Computed values

Compound & Space group & Case & Functional & Remark & Result \\
\hline
tricobalt nitride (Co$_{3}$N) & #182 & As on the N site, with 16.7% arsenic & GGA-PBEsol & - & unit-cell edge length a 4.580 Å; cell length c 4.345 Å; ⟨d$_{NN}$⟩ (dopant site, 6-fold coordination) 2.199 Å; change in average atomic volume 6.961 % \\
In$_{2}$CrMnO$_{6}$ & #1 & neutral vacant O site (site 2 of 6), cell size N$_{atoms}$ = 30 & HSE & - & avg. 1NN radial relaxation around the defect (+ outward, − inward) -0.009 Å; largest displacement magnitude among host-lattice atoms 0.138 Å \\
MgRh$_{3}$In$_{2}$ & #164 & - & GGA-PBEsol & - & density of electronic states g(E) within roughly 0.2 eV on either side of the Fermi level 0.244 states/eV per atom; arithmetic mean of the Voigt and Reuss shear moduli 78.77 GPa; polycrystalline Young's modulus (Hill) 203.5 GPa; elastic stiffness constant C$_{11}$ 278.7 GPa; elastic stiffness constant C$_{12}$ 110.6 GPa; elastic stiffness constant C$_{13}$ 96.81 GPa \\
K2Pb2AsSb & P3m1 & (11-20) surface, 4.4 Å film & LDA & - & electron affinity χ 2.12 eV \\
GaAl$_{3}$P$_{4}$ & #38 & neutral vacant Al site (site 2 of 2), cell size N$_{atoms}$ = 32 & EV93 & doubtful: the moment doesn't fit the electron count, so bands are partly filled on this k-mesh & total spin magnetic moment of the cell 1.666 μB; largest local magnetic moment (spin contribution) 0.287 μB \\
YCu$_{3}$P$_{2}$ & #164 & (11$\bar{2}$0) slab, film 5.9 angstroms in thickness & LDA & - & density of electronic states g(E) within roughly 0.2 eV on either side of the Fermi level 0.292 states/eV per atom \\
FeNi5Pt & Imm2 & - & GGA-PBEsol & - & E$_{f}$ -0.04 eV/atom \\
(001)-oriented MnSc$_3$C$_3$ surface & Cmcm & slab thickness = 9.3 Å & GGA-PBEsol & - & density of electronic states g(E) within roughly 0.2 eV on either side of the Fermi level 0.548 states/eV per atom \\